Simulation summary

[r2SCAN meta-GGA] Mo3Al (Pm-3n), Cr3Si-type structure, in shear on (011) along [100], other stresses relaxed: relative volume change at 1.4% shear strain = 0.0 %, relative volume change at 3.5% shear strain = 0.1 %, relative volume change at 7% shear strain = 0.2 %, relative volume change at 10.5% shear strain = 0.4 %, relative volume change at 14% shear strain = 0.8 %, relative volume change at 17.5% shear strain = 1.2 %
[r2SCAN meta-GGA] Sn (#141), A5 (β-Sn) structure, shear system (010)[100], other stress components free to relax: relative volume change at 15.8% shear strain = 0.4 %, relative volume change at 16.2% shear strain = 0.4 %, relative volume change at 16.6% shear strain = 0.3 %, relative volume change at 17.5% shear strain = 0.4 %
[r2SCAN meta-GGA] Ru (#194), ordered alloy with Ni substituting for 1 of 16 Ru atoms, electrically neutral P-6m2 cell of Ru15Ni, tensile test along [0001], fully relaxed apart from the imposed strain (remark: run without spin, though a magnetic state lies lower at the highest stress): relative change in volume ΔV/V_0 under 10.8% tensile strain = 6.4 %, relative change in volume ΔV/V_0 under 12.5% tensile strain = 7.3 %, relative change in volume ΔV/V_0 under 15% tensile strain = 8.6 %
[r2SCAN meta-GGA] TiB2 (#191), AlB2 structure, under uniaxial tensile stress along [10-10]: relative change in volume ΔV/V_0 under 15% tensile strain = 10.6 %, relative change in volume ΔV/V_0 under 16.2% tensile strain = 11.3 %, relative change in volume ΔV/V_0 under 17.5% tensile strain = 12.0 %
[r2SCAN meta-GGA] AlFe (#221), [100] tensile deformation with full transverse and shear relaxation (remark: a lower, probably false magnetic state was set aside; run without spin, though a magnetic state lies lower at the highest stress; past the first instability in r2SCAN): relative change in volume ΔV/V_0 under 7.5% tensile strain = 2.6 %, relative change in volume ΔV/V_0 under 10% tensile strain = 3.6 %, relative change in volume ΔV/V_0 under 12.5% tensile strain = 4.5 %, relative change in volume ΔV/V_0 under 15% tensile strain = 5.5 %, relative change in volume ΔV/V_0 under 17.5% tensile strain = 6.4 %, relative change in volume ΔV/V_0 under 20% tensile strain = 6.7 %
[DFT (PBEsol)] AlNi3 (#221), L12, pulled along [111], free to relax laterally and in shear (remark: past the first instability in PBEsol): relative change in volume ΔV/V_0 under 12.5% tensile strain = 8.5 %, relative change in volume ΔV/V_0 under 15% tensile strain = 10.3 %, relative change in volume ΔV/V_0 under 17.5% tensile strain = 12.2 %, relative change in volume ΔV/V_0 under 20% tensile strain = 14.2 %, relative change in volume ΔV/V_0 under 22.5% tensile strain = 16.2 %, relative change in volume ΔV/V_0 under 25% tensile strain = 18.3 %
[r2SCAN meta-GGA] Pd2Si (P-62m), Fe2P-type structure, in tension along [2-1-10], other stresses relaxed: relative change in volume ΔV/V_0 under 13.8% tensile strain = 2.7 %, relative change in volume ΔV/V_0 under 14.3% tensile strain = 2.7 %, relative change in volume ΔV/V_0 under 15% tensile strain = 2.7 %, relative change in volume ΔV/V_0 under 17.5% tensile strain = 2.6 %
[r2SCAN meta-GGA] ScAl3 (#221), Cu3Au-type structure, (111) biaxial tension, in-plane strains equal, out-of-plane direction relaxed: ΔV/V_0 at 0.8% biaxial strain = 1.3 %, ΔV/V_0 at 2% biaxial strain = 3.3 %, ΔV/V_0 at 4% biaxial strain = 6.4 %, ΔV/V_0 at 6% biaxial strain = 9.6 %, ΔV/V_0 at 8% biaxial strain = 12.9 %, ΔV/V_0 at 10% biaxial strain = 16.2 %
[r2SCAN meta-GGA] TaAl3 (I4/mmm), D022 structure, in hydrostatic tension: ΔV/V_0 at an average linear strain of 12% = 40.5 %, ΔV/V_0 at an average linear strain of 14% = 48.1 %, ΔV/V_0 at an average linear strain of 16% = 56.1 %, ΔV/V_0 at an average linear strain of 18% = 64.3 %, ΔV/V_0 at an average linear strain of 20% = 72.7 %
[r2SCAN meta-GGA] AlN (#216), (111)[1-10] shear loading, all other σ_ij = 0: relative volume change at 1.4% shear strain = 0.0 %, relative volume change at 3.5% shear strain = 0.0 %, relative volume change at 7% shear strain = -0.1 %, relative volume change at 10.5% shear strain = -0.4 %, relative volume change at 14% shear strain = -0.8 %, relative volume change at 17.5% shear strain = -1.3 %